| Compound | Space group | experiment | Functional | Result |
|---|---|---|---|---|
| MoRhP | Pnma | - | r²SCAN | D_calc 9.39 g/cm3; E_compound − E_competing phases 16 meV atom⁻¹; cohesive energy of the solid 5.46 eV/atom; total DOS at the Fermi energy 0.34 per eV per atom |
| FeBi₂LiS₅ | C2/m | - | r²SCAN | D_calc 5.48 g/cm3; E_compound − E_competing phases 73 meV atom⁻¹; cohesive energy of the solid 3.43 eV/atom |
| HgRbI₃ | P1̄ | - | r²SCAN | D_calc 3.70 g/cm3; E_compound − E_competing phases 54 meV atom⁻¹; cohesive energy of the solid 1.87 eV/atom |
| IrTcHf₂ | Fm3̄m | - | r²SCAN | D_calc 15.72 g/cm3; E_compound − E_competing phases -102 meV atom⁻¹; cohesive energy of the solid 7.50 eV/atom; total DOS at the Fermi energy 0.15 per eV per atom |
| CoHfP | F4̄3m | - | r²SCAN | D_calc 9.95 g/cm3; E_compound − E_competing phases 163 meV atom⁻¹; cohesive energy of the solid 5.76 eV/atom |
| Sn₂RhCo₂ | Pmc2₁ | - | r²SCAN | D_calc 9.52 g/cm3; E_compound − E_competing phases 191 meV atom⁻¹; cohesive energy of the solid 4.34 eV/atom; total DOS at the Fermi energy 0.40 per eV per atom |
| ScY₃O₆ | R3 | - | r²SCAN | D_calc 4.92 g/cm3; E_compound − E_competing phases 61 meV atom⁻¹; cohesive energy of the solid 7.15 eV/atom |
| Sr₄PS₂Cl | Cmmm | - | r²SCAN | D_calc 3.48 g/cm3; E_compound − E_competing phases 9 meV atom⁻¹; cohesive energy of the solid 4.42 eV/atom |
| Zr3Ir3PbBi2 | Imm2 | - | r²SCAN | D_calc 12.20 g/cm3; E_compound − E_competing phases 39 meV atom⁻¹; cohesive energy of the solid 5.79 eV/atom; total DOS at the Fermi energy 0.75 per eV per atom |
| AuCl | Cmcm | AuCl (I41/amd): density 7.57 g/cm³ | r2SCAN+D4 | D_calc 7.95 g/cm3; E_compound − E_competing phases 64 meV atom⁻¹ |
| FeScSi | Pnma | - | r²SCAN | D_calc 4.64 g/cm3; E_compound − E_competing phases -7 meV atom⁻¹; cohesive energy of the solid 5.06 eV/atom; total DOS at the Fermi energy 0.40 per eV per atom |
| LaPbNaO₄ | Pmc2₁ | - | r²SCAN | D_calc 6.95 g/cm3; cohesive energy of the solid 4.88 eV/atom |
| SnAlMo₃Nb₃ | R3 | - | r²SCAN | D_calc 8.75 g/cm3; E_compound − E_competing phases 31 meV atom⁻¹; cohesive energy of the solid 5.59 eV/atom; total DOS at the Fermi energy 0.49 per eV per atom |
| MnCa₂Sb₂ | P4₂/mcm | - | r²SCAN | D_calc 4.39 g/cm3; E_compound − E_competing phases 27 meV atom⁻¹; cohesive energy of the solid 3.44 eV/atom |
| GaCoMn₂ | R3̄m | - | r²SCAN | D_calc 7.65 g/cm3; cohesive energy of the solid 3.64 eV/atom; total DOS at the Fermi energy 0.555 per eV per atom |
| Ga₂Au₂Na | I4/mmm | - | r²SCAN | D_calc 8.99 g/cm3; E_compound − E_competing phases 23 meV atom⁻¹; cohesive energy of the solid 3.02 eV/atom; total DOS at the Fermi energy 0.31 per eV per atom |
| MoLi₃NaO₅ | P1̄ | - | r²SCAN | D_calc 3.75 g/cm3; cohesive energy of the solid 4.77 eV/atom |
| Rb2Eu(CO3)2 | R-3m | - | r²SCAN | D_calc 4.24 g/cm3; E_compound − E_competing phases 4 meV atom⁻¹; cohesive energy of the solid 5.38 eV/atom |
| Sn₂Ir | Fm3̄m | - | GGA-PBE | D_calc 10.71 g/cm3; E_compound − E_competing phases -29 meV atom⁻¹; cohesive energy of the solid 4.83 eV/atom; total DOS at the Fermi energy 0.48 per eV per atom |
| GdPd6Pt | Fm-3m | - | r²SCAN | D_calc 12.82 g/cm3; E_compound − E_competing phases 5 meV atom⁻¹; cohesive energy of the solid 4.75 eV/atom; total DOS at the Fermi energy 0.98 per eV per atom |
| MgI₂ | I4̄2d | MgI2 (P-3m1): density 4.43 g/cm³ (observed density), cohesive energy 2.52 eV per atom (heats of formation) | r2SCAN+rVV10 | D_calc 3.84 g/cm3; E_compound − E_competing phases 72 meV atom⁻¹; cohesive energy of the solid 2.72 eV/atom |
| BeP2O6 | I-42m | - | GGA-PBE | D_calc 1.92 g/cm3; E_compound − E_competing phases -106 meV atom⁻¹; cohesive energy of the solid 5.57 eV/atom |
| 2H-WSeS | P6₃mc | - | r²SCAN | D_calc 8.05 g/cm3; E_compound − E_competing phases 8 meV atom⁻¹ |
| Ni₅Ca₂O₈ | Immm | - | r2SCAN+U | D_calc 5.33 g/cm3; E_compound − E_competing phases 266 meV atom⁻¹; total DOS at the Fermi energy 0.43 per eV per atom |